formula & space group & case & functional & remark & specific surface energy [J m-2] \\
\hline
Ta$_{2}$Co$_{2}$AlSb & I$\bar{4}$2d & (110)-oriented surface, film thickness 4.1 Å & optPBE-vdW & doubtful: it includes the strain energy of another functional's geometry & 2.17 \\